crystal, space group, system, functional, remark, result
Cl-passivated Si(001)-(2×1) with rebonded SB step edges, -, "reaction SiH4(g) + Cl* → SiH3* + HCl(g) (exchange with a surface group; the two bonds swap partners) at a surface Si atom that is rebonded to a step, lateral cell area of 4.73 nm²", ωB97M-V//r2SCAN+rVV10 with a CCSD(T) cluster correction, not checked against measurements, "reactant adsorption energy (negative if bound) -0.31 eV; E_rxn (separated products vs. separated reactants) 0.53 eV; energy of the adsorbed products relative to the separated reactants, before desorption 0.46 eV; desorption energy of the volatile product 0.07 eV"
4H-silicon carbide, -, "pair made of the C vacancy and B substituting for C, most stable configuration of each charge state", DD-r2SCAN, not checked against measurements, "lowest principal value of the elastic dipole tensor for q = -1, E_F = E_VBM (positive = expansive) -10.4 eV; second-largest principal value of the elastic dipole tensor P_ij at q = -1 with the Fermi level at the valence band edge (positive sign for expansion) -0.1 eV; highest principal component of the elastic dipole tensor, P_max (charge state -1, Fermi level at the valence band maximum, positive for expansion of the host) 23.2 eV"
pristine Mo(110), -, "Cl atom (bonded to Si, and to Mo of the surface; one of 3 alike) of intact adsorbed SiHCl3, adsorbate coverage of 0.89 per nm²", r2SCAN ΔSCF on r2SCAN+rVV10 geometries, "its lab check passed, but had no case like this; at best metastable, as a reacted form is lower", Cl 2p3/2 core-level binding energy relative to E_F (calibrated against one experimental peak) 200.97 eV
single gas-phase pair of neutral Zn and Cd atoms, -, "lowest-energy electronic solution found, head-on encounter, energy as E_CM", scalar-relativistic CCSD(T), not checked against measurements, minimum internuclear distance at a collision energy of 1 eV 2.284 Å; minimum internuclear distance at a collision energy of 3 eV 1.980 Å; minimum internuclear distance at a collision energy of 10 eV 1.661 Å; minimum internuclear distance at a collision energy of 30 eV 1.390 Å; minimum internuclear distance at a collision energy of 100 eV 1.115 Å
"second intermediate in the aqueous cleavage of the Si-N bond of Si(NH2)-NH at a corner of the cage Si4(NH)6, whose other corners bear H (a cluster model of silicon nitride) by HF2⁻", -, "3 further explicit waters, etchant at 1 mol/L, associative path; at this point: adduct", ωB97M-V/SMD//B3LYP-D4, -, "Wiberg bond index of the Si–N bond to the leaving group 0.35; IAO charge on the central Si atom 1.76 e; IAO atomic charge on the departing N atom -0.96 e; WBI(Si–F, new bond) 0.49"
B-substituted wurtzite AlN (16.7% of all cation sites) with substitution limited to every second c-plane cation layer, -, "fully relaxed Al₄₀B₈N₄₈ supercell, single-domain", HSE, the same calculation in r2SCAN+rVV10 missed its lab check, "d33 5.0 pm/V; d31 -2.0 pm/V; d15 -1.9 pm/V; d33,f of a substrate-clamped film along the c axis 3.87 pm/V"
amorphous Al₂O₃ surface with 7.2 OH groups per nm² after chemisorption of Mo(C₆H₆)₂ as Mo(C₆H₆)* with elimination of C₆H₆, -, "reaction Mo(C6H6)* + H2 → MoH(C6H6·H)*, A = 1.11 nm², P = 10 Pa", transition-state theory on r2SCAN+rVV10, "not checked against measurements; a lower path may exist; one patch of a glass that a learned potential made; the precursor's own reaction is doubtful; the product can fall back, so it assumes a further step that takes 1 s; the slab has a lower form; with estimated vibrations", "log10 of the net rate per site in s⁻¹ at 150 °C, ignoring competing reactions -13.0; log10 of the net rate per site in s⁻¹ at 250 °C, ignoring competing reactions -12.6; log10 of the net rate per site in s⁻¹ at 350 °C, ignoring competing reactions -12.4; log10 of the net rate per site in s⁻¹ at 450 °C, ignoring competing reactions -12.3"
Pca2_1 Hf₀.₅Zr₀.₅O₂ (111) slab in vacuum (8 cation layers), -, "polar axis [001], Hf planes alternating with Zr planes, O → 2 F substitution at a coverage of 4 per 45 Å² on each surface", r2SCAN+rVV10, the same calculation in HSE06 missed its lab check; the k-mesh can miss a band edge, "IP (bulk VBM, P⁺ surface) 7.79 eV; bulk-referenced ionization potential of the negatively polarized surface 10.61 eV"
amorphous In-Ga-Zn-O (In:Ga:Zn = 1:4:1), -, "Ga atom (with a share of the trapped electrons; neighbours O at 1.91, 1.99, 2.05 and 2.06 Å; nearest metal Ga at 2.51 Å; 1.42 Å from the defect) at an O vacancy (charge 0; the missing O was bonded to 3 Ga; nearest metals Ga at 1.4 Å, Ga at 1.6 Å, Ga at 2.1 Å, Ga at 2.8 Å and Ga at 3.4 Å)", r²SCAN, not checked against measurements; a learned potential made the glass; with the core hole its sign may differ, "Ga 1s binding energy shift in the initial-state approximation, relative to the Ga mean in the pristine film 0.03 eV; initial-state contribution to the Ga 1s binding energy shift, referenced to the same atom with no defect present 0.36 eV"
coherently strained Pt on Ag(111), -, 2 ML coverage, r2SCAN+rVV10, -, "WF 5.79 eV; shortest distance between the first layer and substrate Ag atoms 2.82 Å; Bader atomic charge averaged over the first layer -0.08 e; magnitude of the Hirshfeld spin population N↑ − N↓ per atom in the top layer 0.34 Bohr magnetons; d-band centre of the outermost atomic layer, referenced to the Fermi energy -2.09 eV"
CH₃NH* → CH₃N* + H* on Al/Rh-terminated RhAl(110), -, -, harmonic transition-state theory on rev-vdW-DF2, this method missed its lab check on barriers, decadic logarithm of the forward rate coefficient in s⁻¹ at 200 °C 6.3; decadic logarithm of the forward rate coefficient in s⁻¹ at 300 °C 7.6; decadic logarithm of the forward rate coefficient in s⁻¹ at 400 °C 8.5; log10 of the reverse reaction rate per site in s⁻¹ at unit coverages and 300 °C 3.9
amorphous In-Ga-Zn-O (In:Ga:Zn = 1:2:1), -, "Ga atom (bonded to 4 O; 3.72 Å from the defect) (the higher in coupling of 2 such) at an O vacancy (charge 0; the missing O was bonded to 3 In and 1 Ga; nearest metals In at 1.3 Å, Ga at 2.0 Å, In at 2.4 Å, In at 2.5 Å and Zn at 3.1 Å)", r²SCAN, such values missed their lab check; a learned potential made the glass, NQCC C_Q for Ga-71 19.8 MHz; EFG tensor asymmetry 0.40
"loss of one H atom from adsorbed CH₃C(C)CH₂ to the surface, forming CH₂C(C)CH₂* and H*, on Al-terminated Al₃Ta(110)", -, -, RPBE//rev-vdW-DF2, not checked against measurements, ΔE of reaction with adsorbates at infinite separation 0.54 eV
amorphous HfO2 with 6.7 OH per nm², -, "reaction O-H* + Hf(NMe2)4 → O-Hf(NMe2)3* + HNMe2 (Hf(NMe2)4 = tetrakis(dimethylamido)hafnium) at a full inhibitor layer of ethanethiol (bound by EtSH + OH* → C2H5S* + H2O; 3.3 per nm²), less one molecule per cell,, 1.19 nm² cell, gas at 10 Pa", transition-state theory on r2SCAN+rVV10, not checked against measurements; an unconfirmed saddle; one patch of a glass that a learned potential made; the separated products may be too high; with estimated vibrations, "log10 of the net rate per site in s⁻¹ at 150 °C, ignoring competing reactions 4.1; log10 of the net rate per site in s⁻¹ at 250 °C, ignoring competing reactions 4.1; log10 of the net rate per site in s⁻¹ at 350 °C, ignoring competing reactions 3.9"
gallium nitride (GaN), P6₃mc, "Ga-site Ti at an a-type TED, Burgers vector 1/3⟨11-20⟩, line along [0001], glide plane (1-100), core structure: 5/7 ring, one defect per 10.4 Å of line", r²SCAN, "this method missed its lab check in Si; the core shifts or is rebuilt, so it depends on the defects' spacing", "defect–dislocation binding energy for q = +1, positive for attraction 0.39 eV"
α-cristobalite SiO2(101) with 4.9 Si-CH3 per nm², -, "recoil ejection of H from the surface, single recoil event of 5.198 eV, outermost H knocked outward at 0° to the surface normal, 1 H-C bond to the substrate, 1.63 nm² supercell at 0 K", r2SCAN molecular dynamics, -, magnetic moment from the spin density inside the H's atomic spheres at a simulation time of 1.79 fs 0.00 Bohr magnetons; magnetic moment from the spin density inside the H's atomic spheres at a simulation time of 4.1 fs 0.00 Bohr magnetons; magnetic moment from the spin density inside the H's atomic spheres at a simulation time of 7.65 fs 0.30 Bohr magnetons; magnetic moment from the spin density inside the H's atomic spheres at a simulation time of 16.76 fs 0.37 Bohr magnetons; magnetic moment from the spin density inside the H's atomic spheres at a simulation time of 32.46 fs 0.38 Bohr magnetons
Si-site-doped SiGe (F-43m) with 3.7×10²⁰ N atoms per cm³ (1.56% of that sublattice), -, "ordered alloy, periodically repeated neutral dopants, lattice constants fixed at the undoped r2SCAN values, no SOC", LAK on r2SCAN geometries, not checked against measurements, "energy shift of the top of the valence band on doping, with the cores of the host atoms lined up -0.024 eV; VBM spectral weight 97 %; N contribution to the valence band maximum 0.8 %; change in CBM energy due to doping, with the host atom cores as reference 0.020 eV; fraction of spectral weight preserved at the conduction band edge 83 %; percentage contribution of nitrogen to the conduction band minimum (CBM) 1.6 %"
titanium trialuminide (TiAl₃), I4/mmm, Au substituting for Ti, PBEsol on r2SCAN geometries, not checked against measurements, "E_sol(Au), μ_Au = E_bulk(Au), μ_Ti = E_bulk(Ti) 1.47 eV"
decomposition of adsorbed Mo(NH₂)Br₃ to adsorbed MoBr₃ and NH₂ over the Mo/N-terminated (001) surface of β-Mo₂N, -, -, optB88-vdW//rev-vdW-DF2, the same calculation in rev-vdW-DF2 missed its lab check; a reactant or product has no intact minimum; further bonds break past the saddle, "intrinsic activation energy of the surface step, from the adsorbed reactant 0.99 eV"
adsorbed AlCl₂ on Al-terminated θ-CuAl₂(001), -, -, optB88-vdW//rev-vdW-DF2, the same calculation in rev-vdW-DF2 missed its lab check, "energy of formation from Al(s), HCl(g) and H₂(g) -3.46 eV"
gas-phase reaction Sn(NEt2)4 + NH3 → Sn(NH2)(NEt2)3 + HNEt2, -, -, ωB97M-V//PBE0-D3(BJ), not checked against measurements; the barrier from the reactants' complex may be much higher, "H_TS − ΣH(separated reactants) at 298 K, one step 42.5 kJ mol⁻¹; Gibbs free energy of activation at 298 K and 1 bar (one step, relative to separated reactants) 92 kJ mol⁻¹; Gibbs free energy of activation at 500 K and 1 bar (one step, relative to separated reactants) 125 kJ mol⁻¹; Gibbs free energy of activation at 700 K and 1 bar (one step, relative to separated reactants) 158 kJ mol⁻¹"
reaction Ni(Me-amd)2* + H* → Ni(Me-amd)* + HMe-amd* on Ni/Si-terminated NiSi(111), -, "HMe-amd: N,N'-dimethylacetamidine, Me-amd: N,N'-dimethylacetamidinate", rev-vdW-DF2, -, "Ni-N separation at the saddle point for the dissociating bond 3.06 Å; N–H distance in the transition state, forming bond 1.31 Å; magnitude of the imaginary vibrational wavenumber at the saddle point, slab kept rigid 1277 1/cm; q_ads(TS), net Bader charge -1.33 e; zero-point vibrational energy correction to the forward reaction barrier -0.07 eV"
tetragonal (P42/nmc) ZrO2 with Gd on 6.25% of the cation sites and compensating vacancies on 1.56% of the O sites, -, "clamped to the polar phase's (001) plane at +1% biaxial strain, in its own lowest orientation, one quasi-random Zr30Gd2O63 cell", r2SCAN+rVV10, not checked against measurements, one third of the trace of the optical dielectric tensor 4.99
"reaction Si(OH)₃-SiH₃ + OH⁻ (Si-Si cleavage, aqueous, Si cluster model)", -, "no further explicit waters, etchant at 1 mol/L, associative path", ωB97M-V/SMD//B3LYP-D4, "this method missed its lab check; with so few waters the separated reactants lie too high, so the etchant seems too reactive", maximum Gibbs energy rise from the reactants or any minimum to a later transition state at 25 °C 52.7 kJ mol⁻¹; log10 of the per-bond transition state theory rate in s⁻¹ at 25 °C in 1 M etchant 3.6
rupture of the Si–N bond of SiF₃-N(SiH₃)₂ (a molecular model of silicon nitride) by a water molecule aided by the H₂PO₄⁻ anion under aqueous conditions, -, "3 additional explicit water molecules, 1 M etchant, associative mechanism", ωB97M-V/SMD//B3LYP-D4, "this method missed its lab check; another path, with a much lower barrier, may be taken instead; ωB97M-V's Si-N barriers are far below those from measured etch rates", gas-phase electronic energy component of the Gibbs free energy of activation at 25 °C 13.0 kJ mol⁻¹; implicit solvation contribution to the free energy barrier at 25 °C 35.2 kJ mol⁻¹; zero-point correction to the Gibbs free energy barrier at 25 °C -5.7 kJ mol⁻¹; thermal enthalpy contribution to the Gibbs free energy of activation at 25 °C -2.3 kJ mol⁻¹; entropic barrier −TΔS‡ at 25 °C 4.4 kJ mol⁻¹
"O vacancy with two H inside, in amorphous InGaZnO (cation ratio In:Ga:Zn = 10:1:1)", -, site-averaged value, HISS, a learned potential made the glass; not checked against measurements; a larger cell would probably lower r2SCAN's barrier at most sites, "lowest single-step E_a (2 M–H → H₂, q = 0) 1.47 eV"
the reaction SiF2CH3* → CH3* + SiF2* on Si-terminated tetragonal WSi2(112), -, -, harmonic transition-state theory on r2SCAN+rVV10//rev-vdW-DF2, "the same calculation in rev-vdW-DF2 missed its lab check on barriers; only an estimate, as no saddle converged", decadic logarithm of the forward rate coefficient in s⁻¹ at 200 °C 2.7; decadic logarithm of the forward rate coefficient in s⁻¹ at 300 °C 4.3; decadic logarithm of the forward rate coefficient in s⁻¹ at 400 °C 5.4; log10 of the reverse reaction rate per site in s⁻¹ at unit coverages and 300 °C 2.3
"La–Y co-doped polar o-phase Hf₀.₅Zr₀.₅O₂ (Pca2_1) with La on 3.12% and Y on 3.12% of cation sites, compensated by vacancies on 1.56% of O sites", -, "σ = 0, Hf₁₅Zr₁₅LaYO₆₃ SQS (one configuration), homogeneous P reversal through P4_2/nmc", LDA, the same calculation in r2SCAN+rVV10 missed its lab check; real films switch at far lower fields, "forward intrinsic coercive field (maximum-slope estimate from the switching path) 9.4 MV/cm; ideal coercive field from the steepest point of the switching energy profile, backward 6.9 MV/cm"
single gas-phase pair of neutral Ti and Ru atoms, -, "zero of energy at infinitely separated atoms, lowest electronic state obtained", scalar-relativistic r2SCAN, not checked against measurements; r2SCAN's free Ti atom has a configuration that isn't the lowest in CCSD(T), E_int at R = 1.5 Å -0.453 eV; E_int at R = 1.6 Å -3.277 eV
gaseous MgH(OH), -, name: hydrido(hydroxo)magnesium, binary-encounter-Bethe (BEB) theory on Hartree-Fock orbitals with an ωB97M-V threshold, not checked against measurements, electron-impact TICS at 12 eV 0.252 Å²; electron-impact TICS at 15 eV 1.14 Å²; electron-impact TICS at 20 eV 2.38 Å²; electron-impact TICS at 30 eV 3.87 Å²; electron-impact TICS at 50 eV 4.87 Å²; electron-impact TICS at 70 eV 5.00 Å²
amorphous In-Ga-Zn-O (In:Ga:Zn = 2:1:3), -, "In atom (bonded to 5 O; 3.55 Å from the defect) at an O vacancy (charge 0; the missing O was bonded to 1 In, 1 Ga and 2 Zn; nearest metals Zn at 1.7 Å, In at 1.7 Å, Ga at 2.0 Å, Zn at 2.4 Å and Zn at 3.5 Å)", r²SCAN, "such values missed their lab check, which had only other elements; a learned potential made the glass; it may ionize in a larger cell; includes a lasting rearrangement of the glass; the sign means little, as η is near 1", ¹¹⁵In quadrupole coupling C_Q (eQV_zz/h) 183 MHz; EFG tensor asymmetry 0.92
gas-phase reaction HfCpCl3 → HfCl3 + Cp, -, -, CCSD(T)//PBE0-D3(BJ), not checked against measurements, "heat of reaction, ΔH, at 298 K 438.3 kJ mol⁻¹"